Relaxed structures from a DFT study of interstitial C at the coincidence interface of Al3Sc(111) with N-terminated wurtzite AlN(000-1)

They can include metastable forms and reference structures, such as a clean host or a free molecule. Learned potentials proposed many of the starting structures, and made any amorphous part.

A slab (Al133N52Sc27, net moment 6.4 μB), relaxed in r2SCAN with the first 42 atoms held:
212
Lattice="11.5584 0 0 -5.7792 10.0099 0 0 0 37.7" pbc="T T F"
N 8.093 0.797 13.529
N -0.288 1.554 13.53
Al 9.463 2.091 13.466
N 9.018 3.924 13.533
N 5.02 0.044 13.587
N 2.839 2.342 13.647
N 5.932 3.157 13.574
N 0.586 4.606 13.583
N 3.678 5.422 13.57
N 6.767 6.238 13.65
N -1.651 6.96 13.588
N 1.432 7.695 13.643
N 4.521 8.515 13.576
N -3.883 9.276 13.588
Al 3.24 0.523 14.183
Al 6.345 1.363 14.18
Al 1.031 2.829 14.208
Al 4.173 3.673 14.19
Al 7.252 4.425 14.202
Al -1.172 5.153 14.186
Al 1.919 5.875 14.188
Al 4.947 6.727 14.184
Al -3.413 7.491 14.183
Al -0.34 8.261 14.179
Al 2.761 9.023 14.195
Al 5.872 9.765 14.184
Al -2.12 7.066 16.731
Al -3.563 9.593 16.725
Al -0.656 9.577 16.728
Al 6.552 2.018 16.8
Al 0.74 2.106 16.828
Sc 3.612 2.074 16.824
Al 5.075 4.538 16.765
Al 7.989 4.525 16.83
Al -0.712 4.599 16.801
Al 2.209 4.629 16.763
Sc 6.587 7.032 16.822
Sc 0.801 7.121 16.827
Al 3.72 7.064 16.758
Al 2.271 9.589 16.826
Al 5.16 9.605 16.795
Sc 9.444 2.069 16.915
N 3.24 0.551 6.543
N 4.124 3.631 6.535
N 1.892 5.927 6.54
N 5.008 6.716 6.501
N -3.433 7.481 6.543
N -0.328 8.248 6.52
N 6.351 1.311 6.553
N 0.997 2.845 6.59
N 7.237 4.399 6.555
N -1.214 5.17 6.566
N 2.786 9.017 6.561
N 5.895 9.795 6.616
Al 5.07 0.016 6.836
N 9.461 2.089 6.815
Al 0.518 4.604 6.849
Al -1.602 6.952 6.843
Al 4.616 8.488 6.845
Al 8.088 0.833 6.875
Al -0.296 1.562 6.859
Al 2.732 2.362 6.863
Al 5.918 3.053 6.858
Al 9.06 3.909 6.876
Al 3.721 5.474 6.853
Al 6.728 6.217 6.852
Al 1.394 7.744 6.859
Al -3.929 9.295 6.878
N 4.982 0.037 8.811
Al 9.452 2.083 8.834
N 2.843 2.329 8.798
N 5.895 3.166 8.798
N 0.59 4.684 8.816
N 3.657 5.402 8.8
N 6.806 6.215 8.793
N -1.681 6.985 8.815
N 1.464 7.715 8.797
N 4.523 8.494 8.816
N -3.842 9.263 8.815
N 8.104 0.757 8.89
N 8.976 3.917 8.889
N -0.308 1.581 8.968
Al 6.318 1.326 9.184
Al 1.042 2.874 9.184
Al -1.202 5.192 9.196
Al 5 6.709 9.204
Al -0.334 8.254 9.206
Al 5.893 9.766 9.171
Al 3.244 0.541 9.296
Al 4.125 3.629 9.287
Al 7.218 4.434 9.29
Al 1.899 5.936 9.292
Al -3.424 7.479 9.295
Al 2.779 8.988 9.295
N 6.309 1.343 11.149
N 3.227 0.55 11.218
N 1.07 2.87 11.162
N 4.128 3.632 11.203
N 7.208 4.443 11.202
N -1.182 5.19 11.159
N 1.904 5.94 11.21
N 5.007 6.704 11.169
N -3.436 7.475 11.218
N -0.318 8.253 11.18
N 2.762 8.981 11.209
N 5.908 9.738 11.15
Al 8.073 0.78 11.543
Al -0.274 1.557 11.456
N 9.448 2.096 11.456
Al 5.014 0.041 11.64
Al 9.009 3.948 11.551
Al 0.578 4.635 11.643
Al -1.644 6.965 11.643
Al 4.556 8.501 11.639
Al 2.809 2.349 11.678
Al 5.908 3.131 11.657
Al 3.682 5.429 11.652
Al 6.768 6.224 11.681
Al 1.435 7.714 11.678
Al -3.892 9.273 11.656
Sc 0.805 0.429 19.223
Al 3.676 0.388 19.168
Sc 6.567 0.367 19.219
Al 9.471 0.384 19.203
Al -0.662 2.932 19.206
Al 2.207 2.933 19.171
Al 5.119 2.895 19.151
Al 7.976 2.897 19.205
Sc -2.148 5.419 19.225
Al 0.766 5.408 19.151
Sc 3.67 5.41 19.225
Al 6.543 5.381 19.172
Al -3.547 7.926 19.17
Al -0.683 7.912 19.167
Al 2.255 7.909 19.17
Al 5.121 7.923 19.151
Al 5.113 1.232 21.55
Sc -2.107 8.744 21.55
Al -0.654 1.238 21.568
Al 2.225 1.242 21.558
Al 8.005 1.233 21.564
Al -2.115 3.748 21.57
Al 3.666 3.745 21.557
Sc 6.548 3.733 21.557
Sc 0.782 3.752 21.55
Al -3.56 6.241 21.564
Al -0.671 6.244 21.554
Al 2.234 6.241 21.557
Al 5.117 6.24 21.564
Al -4.993 8.748 21.56
Al 0.784 8.74 21.552
Sc 3.677 8.739 21.552
Al 0.78 2.071 23.921
Sc 3.671 2.074 23.916
Al 6.564 2.081 23.932
Sc 9.452 2.074 23.934
Al -0.664 4.571 23.931
Al 2.229 4.577 23.922
Al 5.114 4.578 23.923
Al 8.003 4.572 23.93
Al -2.111 7.071 23.918
Sc 0.784 7.077 23.911
Al 3.679 7.07 23.916
Sc 6.564 7.073 23.943
Al -3.558 9.578 23.91
Al -0.659 9.584 23.913
Al 2.231 9.583 23.923
Al 5.12 9.581 23.919
Sc 0.781 0.395 26.278
Al 3.665 0.387 26.255
Sc 6.569 0.419 26.254
Al 9.463 0.417 26.311
Al -0.681 2.896 26.319
Al 2.234 2.894 26.289
Al 5.126 2.93 26.283
Al 8.002 2.917 26.327
Sc -2.106 5.403 26.288
Al 0.786 5.42 26.279
Sc 3.675 5.414 26.298
Al 6.568 5.382 26.317
Al -3.541 7.906 26.308
Al -0.671 7.916 26.257
Al 2.243 7.916 26.265
Al 5.121 7.912 26.305
Al 4.997 1.309 28.487
Al 0.789 8.654 28.48
Sc 0.794 3.745 28.601
Al -0.645 6.256 28.639
Al 2.194 1.215 28.686
Al 8.142 1.333 28.684
Al 3.661 3.787 28.709
Al -3.539 6.204 28.681
Al 2.247 6.241 28.684
Al 5.109 6.224 28.693
Al -4.976 8.747 28.669
Sc 3.658 8.747 28.655
Sc -2.056 8.771 28.682
Al -0.659 1.233 28.786
Al -2.081 3.737 28.801
Sc 6.536 3.711 28.788
Al 6.392 0.341 30.5
Sc 3.809 2 30.959
Al -0.469 4.68 31.025
Al -2.126 6.83 30.954
Al 3.699 7.026 31.029
Sc 6.579 6.994 31.009
Sc 0.782 7.277 30.951
Al 5.253 9.571 30.977
Al 0.849 2.033 31.053
Al 4.909 4.648 31.139
Al -3.651 9.583 31.084
Al 2.224 4.59 31.157

A slab (Al133CN52Sc27, net moment 0.2 μB), relaxed in r2SCAN with the first 42 atoms held:
213
Lattice="11.5584 0 0 -5.7792 10.0099 0 0 0 37.7" pbc="T T F"
N 8.093 0.797 13.529
N -0.288 1.554 13.53
Al 9.463 2.091 13.466
N 9.018 3.924 13.533
N 5.02 0.044 13.587
N 2.839 2.342 13.647
N 5.932 3.157 13.574
N 0.586 4.606 13.583
N 3.678 5.422 13.57
N 6.767 6.238 13.65
N -1.651 6.96 13.588
N 1.432 7.695 13.643
N 4.521 8.515 13.576
N -3.883 9.276 13.588
Al 3.24 0.523 14.183
Al 6.345 1.363 14.18
Al 1.031 2.829 14.208
Al 4.173 3.673 14.19
Al 7.252 4.425 14.202
Al -1.172 5.153 14.186
Al 1.919 5.875 14.188
Al 4.947 6.727 14.184
Al -3.413 7.491 14.183
Al -0.34 8.261 14.179
Al 2.761 9.023 14.195
Al 5.872 9.765 14.184
Al -2.12 7.066 16.731
Al -3.563 9.593 16.725
Al -0.656 9.577 16.728
Al 6.552 2.018 16.8
Al 0.74 2.106 16.828
Sc 3.612 2.074 16.824
Al 5.075 4.538 16.765
Al 7.989 4.525 16.83
Al -0.712 4.599 16.801
Al 2.209 4.629 16.763
Sc 6.587 7.032 16.822
Sc 0.801 7.121 16.827
Al 3.72 7.064 16.758
Al 2.271 9.589 16.826
Al 5.16 9.605 16.795
Sc 9.444 2.069 16.915
C 7.652 2.51 6.228
N 7.327 3.836 6.294
N 6.624 1.533 6.424
N 8.986 2.144 6.379
N 3.271 0.596 6.527
N 4.037 3.658 6.525
N 5.007 6.69 6.542
N -3.398 7.511 6.52
N -0.291 8.29 6.542
N 0.951 2.856 6.573
N 1.884 5.923 6.58
N -1.197 5.22 6.671
N 2.813 8.923 6.654
N 5.895 9.764 6.659
Al 5.057 0.009 6.831
Al 2.728 2.429 6.842
Al -1.632 7.018 6.844
Al -0.191 1.511 6.911
Al 5.691 3.166 6.932
Al 0.527 4.622 6.885
Al 3.707 5.428 6.864
Al 6.749 6.457 6.874
Al 1.435 7.746 6.886
Al 4.573 8.463 6.873
Al -3.885 9.26 6.859
Al 8.182 0.582 7.035
Al 9.113 3.981 6.95
N 5.042 0.113 8.751
N -0.404 1.598 8.84
N 2.786 2.311 8.812
N 5.888 3.143 8.828
N 3.649 5.428 8.847
N 6.82 6.156 8.755
N -3.827 9.3 8.826
N 8.127 0.797 8.938
N 8.994 3.869 8.878
N 0.604 4.667 8.852
N -1.649 7.012 8.857
N 1.442 7.688 8.857
N 4.585 8.465 8.888
Al 1.013 2.863 9.19
Al 4.082 3.631 9.237
Al -1.182 5.214 9.162
Al 5.015 6.678 9.222
Al -3.413 7.486 9.218
Al -0.315 8.274 9.202
Al 2.803 8.94 9.231
Al 5.906 9.767 9.151
Al 3.252 0.563 9.287
Al 6.338 1.364 9.295
Al 7.219 4.407 9.295
Al 1.899 5.931 9.32
Al 9.435 2.096 9.361
N 5.918 9.767 11.148
N 3.248 0.549 11.213
N 6.315 1.341 11.199
N 1.048 2.847 11.165
N 4.121 3.627 11.191
N 7.216 4.437 11.204
N -1.184 5.193 11.156
N 1.9 5.929 11.239
N 5.024 6.691 11.189
N -3.444 7.473 11.188
N -0.318 8.282 11.185
N 2.77 8.972 11.194
N 9.458 2.094 11.364
Al 8.054 0.726 11.583
Al -0.217 1.535 11.586
Al 9.006 4.001 11.594
Al 0.573 4.635 11.638
Al 3.684 5.423 11.643
Al -1.647 6.981 11.608
Al 4.566 8.494 11.606
Al -3.878 9.267 11.631
Al 5.01 0.04 11.673
Al 2.814 2.347 11.662
Al 5.892 3.144 11.662
Al 6.777 6.229 11.683
Al 1.435 7.711 11.658
Sc 0.806 0.428 19.222
Al 3.675 0.388 19.168
Sc 6.567 0.367 19.219
Al 9.471 0.385 19.201
Al -0.663 2.931 19.204
Al 2.207 2.933 19.17
Al 5.118 2.895 19.152
Al 7.977 2.896 19.204
Sc -2.147 5.419 19.224
Al 0.767 5.409 19.152
Sc 3.67 5.41 19.224
Al 6.544 5.381 19.172
Al -3.547 7.925 19.171
Al -0.683 7.912 19.167
Al 2.255 7.909 19.17
Al 5.122 7.922 19.152
Al 5.113 1.232 21.55
Sc 0.782 3.752 21.549
Sc -2.107 8.744 21.55
Al -0.653 1.238 21.568
Al 2.225 1.242 21.558
Al 8.005 1.232 21.564
Al -2.115 3.748 21.57
Al 3.667 3.745 21.556
Sc 6.548 3.733 21.556
Al -3.56 6.241 21.564
Al -0.671 6.244 21.554
Al 2.234 6.241 21.556
Al 5.117 6.24 21.563
Al -4.993 8.748 21.56
Al 0.785 8.74 21.552
Sc 3.677 8.74 21.551
Al 0.779 2.071 23.92
Sc 3.671 2.074 23.915
Al 6.564 2.081 23.931
Sc 9.452 2.074 23.934
Al -0.664 4.571 23.931
Al 2.229 4.577 23.922
Al 5.114 4.577 23.922
Al 8.003 4.572 23.93
Al -2.111 7.071 23.918
Sc 0.784 7.077 23.911
Al 3.68 7.07 23.915
Sc 6.564 7.073 23.942
Al -3.557 9.578 23.91
Al -0.659 9.583 23.912
Al 2.231 9.583 23.923
Al 5.12 9.581 23.918
Sc 0.781 0.395 26.278
Al 3.666 0.386 26.254
Sc 6.569 0.419 26.253
Al 9.463 0.417 26.311
Al -0.68 2.895 26.318
Al 2.234 2.894 26.289
Al 5.126 2.93 26.282
Al 8.002 2.917 26.326
Sc -2.106 5.403 26.288
Al 0.786 5.419 26.278
Sc 3.675 5.413 26.297
Al 6.568 5.382 26.317
Al -3.541 7.906 26.307
Al -0.671 7.915 26.257
Al 2.243 7.915 26.265
Al 5.121 7.911 26.305
Al 4.998 1.309 28.487
Al 0.79 8.654 28.481
Sc 0.795 3.745 28.599
Al -0.645 6.255 28.639
Al 2.194 1.215 28.687
Al 8.142 1.334 28.684
Al 3.662 3.787 28.709
Al -3.539 6.205 28.68
Al 2.246 6.241 28.684
Al 5.109 6.225 28.693
Al -4.975 8.747 28.669
Sc 3.659 8.747 28.654
Sc -2.056 8.77 28.683
Al -0.659 1.234 28.785
Al -2.08 3.737 28.8
Sc 6.536 3.712 28.787
Al 6.391 0.341 30.502
Sc 3.807 2 30.959
Al -0.468 4.675 31.026
Al -2.127 6.825 30.953
Al 3.698 7.025 31.028
Sc 6.578 6.995 31.009
Sc 0.782 7.275 30.951
Al 5.254 9.571 30.976
Al 0.847 2.034 31.054
Al 4.91 4.648 31.138
Al -3.65 9.584 31.084
Al 2.224 4.589 31.155

A slab (Al133N52Sc27, net moment 6.5 μB), relaxed in r2SCAN with the first 42 atoms held:
212
Lattice="11.5584 0 0 -5.7792 10.0099 0 0 0 37.7" pbc="T T F"
N 8.093 0.797 13.529
N -0.288 1.554 13.53
Al 9.463 2.091 13.466
N 9.018 3.924 13.533
N 5.02 0.044 13.587
N 2.839 2.342 13.647
N 5.932 3.157 13.574
N 0.586 4.606 13.583
N 3.678 5.422 13.57
N 6.767 6.238 13.65
N -1.651 6.96 13.588
N 1.432 7.695 13.643
N 4.521 8.515 13.576
N -3.883 9.276 13.588
Al 3.24 0.523 14.183
Al 6.345 1.363 14.18
Al 1.031 2.829 14.208
Al 4.173 3.673 14.19
Al 7.252 4.425 14.202
Al -1.172 5.153 14.186
Al 1.919 5.875 14.188
Al 4.947 6.727 14.184
Al -3.413 7.491 14.183
Al -0.34 8.261 14.179
Al 2.761 9.023 14.195
Al 5.872 9.765 14.184
Al -2.12 7.066 16.731
Al -3.563 9.593 16.725
Al -0.656 9.577 16.728
Al 6.552 2.018 16.8
Al 0.74 2.106 16.828
Sc 3.612 2.074 16.824
Al 5.075 4.538 16.765
Al 7.989 4.525 16.83
Al -0.712 4.599 16.801
Al 2.209 4.629 16.763
Sc 6.587 7.032 16.822
Sc 0.801 7.121 16.827
Al 3.72 7.064 16.758
Al 2.271 9.589 16.826
Al 5.16 9.605 16.795
Sc 9.444 2.069 16.915
N 4.123 3.626 6.539
N -3.435 7.487 6.54
N 3.23 0.552 6.566
N 9.461 2.085 6.65
N 1.004 2.855 6.643
N 7.232 4.401 6.598
N 1.892 5.932 6.561
N 5.002 6.722 6.563
N -0.33 8.246 6.562
N 2.781 9.033 6.631
N 6.355 1.322 6.682
N -1.224 5.165 6.656
N 5.897 9.797 6.693
Al 5.043 0.071 6.899
Al 8.092 0.774 6.918
Al -0.272 1.563 6.93
Al 2.779 2.4 6.862
Al 5.855 3.084 6.869
Al 9.045 3.914 6.947
Al 0.518 4.615 6.883
Al 3.691 5.367 6.877
Al 6.826 6.248 6.877
Al -1.706 6.932 6.869
Al 1.491 7.771 6.886
Al 4.542 8.57 6.887
Al -3.914 9.239 6.877
N 4.99 0.004 8.837
N 2.829 2.31 8.829
N 5.913 3.171 8.84
N 0.615 4.678 8.847
N 3.667 5.454 8.82
N 6.774 6.196 8.815
N -1.649 7 8.841
N 1.413 7.708 8.821
N -3.841 9.29 8.847
N 8.16 0.826 8.931
N -0.357 1.602 8.936
N 8.99 3.87 8.911
N 4.569 8.451 8.852
Al 6.336 1.342 9.139
Al 5.905 9.768 9.149
Al 1.047 2.866 9.186
Al 4.125 3.634 9.218
Al -1.182 5.194 9.161
Al -3.427 7.492 9.229
Al 2.788 8.99 9.179
Al 3.239 0.542 9.313
Al 7.213 4.423 9.305
Al 1.901 5.948 9.31
Al 5.01 6.7 9.308
Al -0.334 8.244 9.313
Al 9.454 2.097 9.365
N 6.307 1.337 11.146
N 3.235 0.549 11.234
N 1.065 2.862 11.171
N 4.127 3.639 11.181
N 7.218 4.447 11.218
N -1.18 5.192 11.154
N 1.908 5.939 11.224
N 5.011 6.703 11.223
N -3.435 7.47 11.196
N -0.315 8.256 11.232
N 2.763 8.977 11.167
N 5.908 9.752 11.153
N 9.458 2.1 11.378
Al 8.043 0.742 11.547
Al -0.217 1.541 11.552
Al 5.901 3.13 11.636
Al 9.005 3.996 11.589
Al 0.58 4.637 11.638
Al -1.652 6.966 11.642
Al 4.55 8.509 11.629
Al -3.884 9.265 11.638
Al 5.014 0.049 11.655
Al 2.822 2.354 11.66
Al 3.682 5.419 11.66
Al 6.779 6.23 11.69
Al 1.449 7.715 11.681
Sc 0.806 0.428 19.222
Al 3.675 0.388 19.168
Sc 6.567 0.367 19.219
Al 9.471 0.385 19.201
Al -0.662 2.931 19.204
Al 2.207 2.934 19.17
Al 5.118 2.895 19.152
Al 7.976 2.896 19.204
Sc -2.147 5.419 19.224
Al 0.767 5.409 19.151
Sc 3.67 5.41 19.224
Al 6.544 5.381 19.172
Al -3.547 7.925 19.171
Al -0.683 7.912 19.167
Al 2.255 7.909 19.17
Al 5.122 7.923 19.151
Al 5.113 1.232 21.55
Sc 0.782 3.752 21.549
Sc -2.107 8.744 21.55
Al -0.653 1.238 21.568
Al 2.225 1.242 21.558
Al 8.005 1.233 21.564
Al -2.115 3.748 21.57
Al 3.666 3.745 21.557
Sc 6.548 3.733 21.556
Al -3.56 6.241 21.564
Al -0.671 6.244 21.554
Al 2.234 6.241 21.557
Al 5.117 6.24 21.563
Al -4.993 8.748 21.56
Al 0.784 8.74 21.552
Sc 3.677 8.74 21.551
Al 0.779 2.071 23.92
Sc 3.671 2.074 23.915
Al 6.564 2.081 23.931
Sc 9.452 2.074 23.934
Al -0.664 4.571 23.931
Al 2.229 4.577 23.922
Al 5.114 4.578 23.922
Al 8.003 4.572 23.93
Al -2.111 7.071 23.918
Sc 0.784 7.077 23.911
Al 3.68 7.07 23.915
Sc 6.564 7.073 23.942
Al -3.558 9.578 23.91
Al -0.659 9.584 23.912
Al 2.231 9.583 23.923
Al 5.12 9.581 23.919
Sc 0.781 0.395 26.278
Al 3.665 0.387 26.254
Sc 6.569 0.419 26.253
Al 9.463 0.417 26.311
Al -0.681 2.896 26.318
Al 2.234 2.894 26.289
Al 5.126 2.93 26.283
Al 8.002 2.917 26.326
Sc -2.106 5.403 26.288
Al 0.786 5.42 26.278
Sc 3.675 5.414 26.297
Al 6.568 5.382 26.317
Al -3.541 7.906 26.307
Al -0.671 7.915 26.257
Al 2.243 7.915 26.265
Al 5.121 7.912 26.305
Al 4.998 1.31 28.487
Al 0.79 8.654 28.481
Sc 0.795 3.745 28.599
Al -0.645 6.255 28.639
Al 2.193 1.216 28.687
Al 8.142 1.334 28.684
Al 3.662 3.787 28.709
Al -3.539 6.205 28.68
Al 2.246 6.241 28.684
Al 5.109 6.225 28.693
Al -4.976 8.747 28.669
Sc 3.659 8.747 28.654
Sc -2.056 8.771 28.683
Al -0.659 1.234 28.785
Al -2.08 3.737 28.8
Sc 6.536 3.712 28.787
Al 6.391 0.341 30.502
Sc 3.807 2 30.959
Al -0.468 4.675 31.026
Al -2.127 6.825 30.953
Al 3.698 7.025 31.029
Sc 6.578 6.996 31.009
Sc 0.782 7.275 30.951
Al 5.254 9.571 30.976
Al 0.846 2.034 31.054
Al 4.91 4.648 31.139
Al -3.65 9.584 31.084
Al 2.224 4.589 31.155

A slab (Al133CN52Sc27, net moment 6.4 μB), relaxed in r2SCAN with the first 42 atoms held:
213
Lattice="11.5584 0 0 -5.7792 10.0099 0 0 0 37.7" pbc="T T F"
N 8.093 0.797 13.529
N -0.288 1.554 13.53
Al 9.463 2.091 13.466
N 9.018 3.924 13.533
N 5.02 0.044 13.587
N 2.839 2.342 13.647
N 5.932 3.157 13.574
N 0.586 4.606 13.583
N 3.678 5.422 13.57
N 6.767 6.238 13.65
N -1.651 6.96 13.588
N 1.432 7.695 13.643
N 4.521 8.515 13.576
N -3.883 9.276 13.588
Al 3.24 0.523 14.183
Al 6.345 1.363 14.18
Al 1.031 2.829 14.208
Al 4.173 3.673 14.19
Al 7.252 4.425 14.202
Al -1.172 5.153 14.186
Al 1.919 5.875 14.188
Al 4.947 6.727 14.184
Al -3.413 7.491 14.183
Al -0.34 8.261 14.179
Al 2.761 9.023 14.195
Al 5.872 9.765 14.184
Al -2.12 7.066 16.731
Al -3.563 9.593 16.725
Al -0.656 9.577 16.728
Al 6.552 2.018 16.8
Al 0.74 2.106 16.828
Sc 3.612 2.074 16.824
Al 5.075 4.538 16.765
Al 7.989 4.525 16.83
Al -0.712 4.599 16.801
Al 2.209 4.629 16.763
Sc 6.587 7.032 16.822
Sc 0.801 7.121 16.827
Al 3.72 7.064 16.758
Al 2.271 9.589 16.826
Al 5.16 9.605 16.795
Sc 9.444 2.069 16.915
N 3.24 0.551 6.541
N 4.124 3.631 6.534
N 1.892 5.927 6.54
N 5.008 6.716 6.501
N -3.432 7.481 6.542
N -0.328 8.248 6.52
N 6.351 1.312 6.553
N 0.998 2.846 6.59
N 7.237 4.399 6.554
N -1.213 5.17 6.566
N 2.786 9.017 6.559
N 5.895 9.795 6.615
Al 5.07 0.016 6.835
N 9.462 2.089 6.814
Al 0.519 4.604 6.849
Al -1.601 6.952 6.842
Al 4.616 8.488 6.845
Al 8.087 0.833 6.873
Al -0.296 1.562 6.859
Al 2.733 2.363 6.863
Al 5.918 3.053 6.857
Al 9.06 3.909 6.875
Al 3.721 5.473 6.853
Al 6.728 6.217 6.851
Al 1.394 7.744 6.859
Al -3.929 9.295 6.878
N 4.981 0.037 8.81
Al 9.452 2.083 8.833
N 2.843 2.328 8.798
N 5.895 3.166 8.797
N 0.591 4.684 8.816
N 3.657 5.402 8.799
N 6.806 6.215 8.793
N -1.682 6.985 8.814
N 1.465 7.715 8.797
N 4.523 8.494 8.816
N -3.842 9.263 8.815
N 8.104 0.756 8.889
N 8.976 3.917 8.888
N -0.307 1.581 8.966
Al 6.319 1.326 9.182
Al 1.042 2.874 9.185
Al -1.202 5.192 9.195
Al 5 6.709 9.203
Al -0.334 8.254 9.205
Al 5.893 9.766 9.172
Al 3.244 0.541 9.296
Al 4.126 3.63 9.287
Al 7.218 4.434 9.29
Al 1.899 5.936 9.291
Al -3.424 7.479 9.295
Al 2.779 8.988 9.296
N 6.309 1.343 11.149
N 3.227 0.55 11.218
N 1.07 2.87 11.162
N 4.128 3.632 11.203
N 7.208 4.443 11.202
N -1.181 5.19 11.159
N 1.904 5.939 11.21
N 5.007 6.704 11.169
N -3.436 7.474 11.218
N -0.317 8.253 11.18
N 2.762 8.981 11.21
N 5.909 9.738 11.151
Al 8.073 0.78 11.544
Al -0.274 1.557 11.459
N 9.448 2.096 11.456
Al 5.015 0.04 11.64
Al 9.009 3.947 11.551
Al 0.578 4.636 11.643
Al -1.644 6.965 11.643
Al 4.556 8.501 11.639
Al 2.809 2.349 11.678
Al 5.908 3.131 11.656
Al 3.682 5.429 11.652
Al 6.768 6.224 11.681
Al 1.436 7.714 11.678
Al -3.891 9.273 11.657
Al 0.766 5.408 19.15
Sc 0.805 0.428 19.224
Al 3.675 0.387 19.167
Sc 6.567 0.366 19.218
Al 9.471 0.384 19.201
Al -0.662 2.932 19.204
Al 2.207 2.933 19.17
Al 5.119 2.894 19.151
Al 7.976 2.897 19.204
Sc -2.149 5.418 19.227
Sc 3.671 5.409 19.226
Al 6.543 5.381 19.173
Al -3.548 7.925 19.172
Al -0.684 7.91 19.167
Al 2.255 7.908 19.17
Al 5.122 7.923 19.152
Al 5.113 1.231 21.546
Sc 0.782 3.752 21.549
Al 0.784 8.738 21.55
Sc 3.678 8.738 21.55
Al -0.653 1.238 21.567
Al 2.224 1.24 21.556
Al 8.005 1.231 21.561
Al -2.116 3.75 21.571
Al 3.667 3.744 21.555
Sc 6.547 3.733 21.556
Al -3.561 6.24 21.572
Al -0.674 6.243 21.557
Al 2.234 6.241 21.557
Al 5.118 6.24 21.57
Al -4.994 8.746 21.565
Sc -2.108 8.743 21.551
Al 0.778 2.066 23.916
Sc 3.674 2.072 23.905
Al 6.564 2.081 23.92
Sc 9.447 2.072 23.925
Al -0.67 4.572 23.932
Al 2.23 4.576 23.92
Al 5.115 4.578 23.928
Al 8.004 4.574 23.937
Al -2.11 7.069 23.93
Sc 0.784 7.079 23.91
Al 3.677 7.071 23.92
Al -3.558 9.575 23.916
Al -0.664 9.58 23.911
Al 2.235 9.581 23.917
Al 5.12 9.579 23.922
Sc 6.563 7.073 23.963
Sc 6.572 0.425 26.232
Sc 0.779 0.391 26.29
Al 3.667 0.381 26.254
Al 9.461 0.413 26.302
Al -0.689 2.885 26.288
Al 2.243 2.88 26.259
Al 5.125 2.928 26.276
Al 8.001 2.92 26.321
Sc -2.091 5.403 26.321
Al 0.783 5.417 26.254
Sc 3.66 5.414 26.309
Al 6.567 5.382 26.337
Al -3.528 7.898 26.331
Al -0.654 7.916 26.268
Al 2.227 7.923 26.267
Al 5.107 7.91 26.319
Al 5.009 1.293 28.476
Al 0.797 8.723 28.484
Sc 0.799 3.705 28.558
Al 3.694 3.734 28.649
Al 2.207 1.194 28.677
Al 8.132 1.323 28.671
Al -3.538 6.188 28.736
Al 5.094 6.226 28.723
Al -0.629 6.253 28.708
Al 2.266 6.285 28.71
Al -4.976 8.747 28.69
Sc -2.035 8.756 28.703
Sc 3.653 8.755 28.663
Al -0.669 1.223 28.795
Al -2.106 3.708 28.8
Sc 6.537 3.699 28.791
C 0.859 5.503 29.908
Al 6.397 0.423 30.529
Sc 3.785 2.023 30.936
Al -0.589 4.581 31.035
Al -2.189 6.866 31.019
Sc 6.554 7.012 31.039
Sc 0.779 7.366 30.999
Al 5.255 9.588 30.994
Al 0.797 2.025 31.069
Al 2.169 4.532 31.136
Al 4.838 4.69 31.087
Al 3.705 7.121 31.111
Al -3.646 9.589 31.108
